Computed values

## tetragonal GdIr2Ga2 (space group P4/nmm, No. 129)
r2SCAN results
remark: the magnetic order is undecided
magnetic moment: 0.00 Bohr magnetons per atom

## cubic La3ZrO (space group Pm-3m, No. 221), (111) facet
r2SCAN+rVV10 results
surface energy σ: 1.23 J/m2

## Cs8Hg7RhH8F48 (space group Cm)
r2SCAN results
G: 7 GPa
Young's modulus: 19 GPa

## triclinic PtIn12V3O28 (space group P1, No. 1)
r2SCAN results
calculated E_gap: 0.37 eV

## cubic CuAl5O8 (space group F-43m, No. 216), (100) facet
r2SCAN+rVV10 results
ionization energy: 3.09 eV

## tetragonal Ca3Ni4B4N3 (space group I4/mmm, No. 139)
r2SCAN results
minimum anti-site pair energy: 3.02 eV

## tetragonal KCaP (space group P4/nmm, No. 129)
r2SCAN results
E_f: -0.97 eV/atom

## Pd4Au3In (space group I4/mmm)
r2SCAN results
D_calc: 14.31 g/cc
decomposition energy (negative if stable): -13 meV per atom
cohesive energy: 3.95 eV/atom
DOS at E_F: 0.17 per eV per atom

## monoclinic Y4N2Te2S (space group C2/m, No. 12)
r2SCAN+rVV10 results
D_calc: 5.17 g/cc
decomposition energy (negative if stable): 1 meV per atom
cohesive energy: 5.88 eV/atom

## orthorhombic ordered CdTe0.25Se0.75 (space group Pmm2, No. 25)
a search for surface states (r2SCAN+rVV10) results
remark: may differ on a face or cut of like energy
calculated energy depth to which empty surface states extend into the bandgap: 0.00 eV
calculated extent of occupied surface states into the band gap: 0.04 eV
calculated energy range of the band gap covered by surface states: 0.04 eV

## orthorhombic SrTcO3
r2SCAN results
D_calc: 6.27 g/cc
decomposition energy (negative if stable): -61 meV per atom
cohesive energy: 5.73 eV/atom

## cubic Ti3AlC4 (space group Pm-3m, No. 221)
r2SCAN results
E_f: -0.55 eV/atom

## Mn5O8 (space group C2/m)
HSE06 results
calculated E_gap: 2.66 eV

## orthorhombic Nb5B6 (space group Cmmm, No. 65), (010) facet
r2SCAN results
surface energy σ: 3.36 J/m2

## Rb3Ta(O2)4 (space group I-42m)
r2SCAN+rVV10 results
G: 18 GPa
Young's modulus: 46 GPa

## SrBiVO5 (space group P-1), (010) surface
PBEsol results
surface energy σ: 0.55 J/m2